DFT results

Co2PtPd3Ni6 (Pmm2) by EAM (force field) -> lowest optical phonon at the zone centre (negative if imaginary) 75.55 cm⁻¹
NaAlGe (F-43m, #216) by DFT (LDA) -> lowest optical phonon at the zone centre (negative if imaginary) 243.0 cm⁻¹
GeSi3O8 (C2/m), -0.8% biaxial strain in the (001) plane by SevenNet-0 (machine-learned potential) -> lowest optical phonon at the zone centre (negative if imaginary) 225.5 cm⁻¹
Ag3Pd3Sb2 (I-4m2, #119) by MACE-MPA-0 (machine-learned potential) -> lowest optical phonon at the zone centre (negative if imaginary) 50.23 cm⁻¹
MgGaAlSe4 (I-4), at 2 GPa by DFT (PBEsol) -> lowest optical phonon at the zone centre (negative if imaginary) 78.15 cm⁻¹, mean electronic relative permittivity 6.489, long-wavelength refractive index (mean over directions) 2.547, birefringence (extraordinary less ordinary index) 0.044
CdSO3 (P21/m), on the lattice of PbSO3 by DFT (PBEsol) -> lowest optical phonon at the zone centre (negative if imaginary) -70.14 cm⁻¹
BaSrSnZrO6 (Pmmm, #47) by DFT (PBEsol) -> lowest optical phonon at the zone centre (negative if imaginary) -87.73 cm⁻¹
Ti2RuNiSi2 (P21/m) by PET-OMat-S (machine-learned potential) -> lowest optical phonon at the zone centre (negative if imaginary) 109.5 cm⁻¹
SnSi5C6 (P3m1, #156) by SevenNet-l3i5 (machine-learned potential) -> lowest optical phonon at the zone centre (negative if imaginary) 87.56 cm⁻¹
Sn5Si7 (Cm, #8) by PET-MAD-S 1.6 (machine-learned potential) -> lowest optical phonon at the zone centre (negative if imaginary) 54.46 cm⁻¹
CSi2N4 (P2_1/m, #11) by PET-OMAD-S (machine-learned potential) -> lowest optical phonon at the zone centre (negative if imaginary) 124.9 cm⁻¹
HfTe2 (hafnium ditelluride), two-dimensional crystal by DFT (PBE) (remark: doubtful) -> lowest optical phonon at the zone centre (negative if imaginary) 93.74 cm⁻¹
Hf2Ag (I4/mmm, #139) by AM05 -> lowest optical phonon at the zone centre (negative if imaginary) 113.5 cm⁻¹
ordered PtPdGe0.5Si1.5 (Pm, #6) by SevenNet-0 (machine-learned potential) -> lowest optical phonon at the zone centre (negative if imaginary) 40.78 cm⁻¹
LiPO3 (R3m) by PBE+D3(BJ) -> lowest optical phonon at the zone centre (negative if imaginary) -68.00 cm⁻¹, mean electronic relative permittivity 2.216, long-wavelength refractive index (mean over directions) 1.489, birefringence (extraordinary less ordinary index) -0.118
CaCl2 (calcium chloride) (Fm-3m, #225) by DFT (PBEsol) -> lowest optical phonon at the zone centre (negative if imaginary) 158.6 cm⁻¹, mean electronic relative permittivity 3.224
WS3 (tungsten trisulfide) (Pm-3m, #221), +1.2% biaxial strain in the (111) plane by rev-vdW-DF2 (remark: doubtful) -> lowest optical phonon at the zone centre (negative if imaginary) 46.72 cm⁻¹
Ru11Rh (Amm2, #38) by GFN1-xTB (tight binding) -> lowest optical phonon at the zone centre (negative if imaginary) 95.84 cm⁻¹
A-type scandium oxide by DFT (r2SCAN) -> lowest optical phonon at the zone centre (negative if imaginary) 189.2 cm⁻¹
CuAlTi2O6 (R3), -1.5% biaxial strain in the (0001) plane by DFT (r2SCAN) -> lowest optical phonon at the zone centre (negative if imaginary) 96.55 cm⁻¹
LiZnP (F-43m), +1% biaxial strain in the (001) plane by DFT (PBE) -> lowest optical phonon at the zone centre (negative if imaginary) 218.6 cm⁻¹, mean electronic relative permittivity 10.09, long-wavelength refractive index (mean over directions) 3.177
tetragonal BiOBr (P4/nmm), +1.5% uniaxial strain along [100] by rev-vdW-DF2 -> lowest optical phonon at the zone centre (negative if imaginary) 59.21 cm⁻¹
ScSbSTe2, two-dimensional crystal by DFT (LDA) -> lowest optical phonon at the zone centre (negative if imaginary) 56.82 cm⁻¹
Sc2Ge2Te5 (P-3m1, #164) by DFT (LDA) -> lowest optical phonon at the zone centre (negative if imaginary) 38.66 cm⁻¹
SnHfO4 (Cmmm, #65) by DFT (r2SCAN) -> lowest optical phonon at the zone centre (negative if imaginary) 122.9 cm⁻¹
NaRbSn2I6 (P4/mmm) by PET-OMat-S (machine-learned potential) -> lowest optical phonon at the zone centre (negative if imaginary) -75.64 cm⁻¹
SnPN3 (Amm2, #38) by PET-OMat-S (machine-learned potential) -> lowest optical phonon at the zone centre (negative if imaginary) -48.29 cm⁻¹
Ba2ZnMoO6 (Fm-3m, #225) by DFT (PBEsol) -> lowest optical phonon at the zone centre (negative if imaginary) 117.9 cm⁻¹, mean electronic relative permittivity 5.401, long-wavelength refractive index (mean over directions) 2.324, birefringence (extraordinary less ordinary index) 0.000
WO3 (tungsten trioxide) (Pm-3m, #221), +1.5% biaxial strain in the (110) plane, other dimensions held by DFT (PBEsol) (remark: doubtful) -> lowest optical phonon at the zone centre (negative if imaginary) -359.3 cm⁻¹
ZnCdGaSc3O8 (R3m, #160) by MACE-MPA-0 (machine-learned potential) -> lowest optical phonon at the zone centre (negative if imaginary) 98.48 cm⁻¹
Ti4GaAl3 (Pmmm) by DFT (PBE) -> lowest optical phonon at the zone centre (negative if imaginary) 128.4 cm⁻¹
ordered Ta0.25Nb0.75N (Pmm2, #25) by PET-MAD-S 1.6 (machine-learned potential) -> lowest optical phonon at the zone centre (negative if imaginary) 117.4 cm⁻¹